Compound  Space group  Theory  Incompressibility [GPa]
Pd<sub>4</sub>Ti<sub>2</sub>ZrAs<sub>4</sub>  Pm  DFT (r2SCAN)  137
IrTiSi  Pnma  DFT (r2SCAN)  226
Y3TaRu4  P4/mmm  DFT (r2SCAN)  148
Ga<sub>4</sub>AgCu<sub>3</sub>Ca<sub>2</sub>  P-4m2  DFT (r2SCAN)  77
GaPtCoTi  F-43m  DFT (r2SCAN)  190
Pt<sub>4</sub>Y  Imma  DFT (r2SCAN)  191
Cd<sub>2</sub>Au<sub>4</sub>Ca  I4/mmm  DFT (r2SCAN)  95
Zn5TeSe4  R3m  DFT (r2SCAN)  61
Ag<sub>6</sub>Ca<sub>2</sub>Sr  P6/mmm  DFT (r2SCAN)  46
Ga<sub>5</sub>Sr<sub>6</sub>  Immm  DFT (r2SCAN)  27
NiCoTiGe  I-4m2  DFT (r2SCAN)  186
CAs<sub>2</sub>O<sub>5</sub>  P1  r²SCAN+rVV10  30
SnNb2O6  C2/c  DFT (r2SCAN)  112
Y4N2SeS2  C2/m  DFT (r2SCAN)  80
Co<sub>3</sub>Ni<sub>6</sub>S<sub>8</sub>  Imm2  DFT (r2SCAN)  92
V<sub>4</sub>MnCu<sub>3</sub>O<sub>14</sub>  P1  r²SCAN+U  66
Ca4RhAu  C2/c  DFT (r2SCAN)  35
Ti<sub>4</sub>ZrN<sub>6</sub>  Cmcm  DFT (r2SCAN)  262
C<sub>6</sub>H<sub>11</sub>O<sub>5</sub>N  P1  r²SCAN+rVV10  24
Ga<sub>2</sub>Ag<sub>2</sub>Ba  I4/mmm  DFT (r2SCAN)  56
Sc4RhIn  F-43m  DFT (r2SCAN)  81
Li2PdP2O7  Imma  DFT (r2SCAN)  33
Zn<sub>2</sub>SrBa<sub>3</sub>  P4mm  r²SCAN+rVV10  16
Ti6Al7  R-3m  DFT (r2SCAN)  115
Sn<sub>3</sub>GaSr<sub>4</sub>  Pmm2  DFT (r2SCAN)  36
AgPd<sub>3</sub>La<sub>2</sub>Si<sub>4</sub>  P-4m2  DFT (r2SCAN)  122
RbAlP2S7  C2  r²SCAN+rVV10  25
AlAu<sub>6</sub>La<sub>2</sub>  P-3m1  DFT (r2SCAN)  99
AlCaLiF<sub>6</sub>  P-31c  DFT (r2SCAN)  75
BiSe<sub>2</sub>  C2/m  r²SCAN+rVV10  32
Ni<sub>4</sub>Cu<sub>3</sub>CaO<sub>12</sub>  Im-3  r²SCAN+U  192
Al<sub>3</sub>Au<sub>2</sub>RhZr<sub>2</sub>Hf  Amm2  DFT (r2SCAN)  153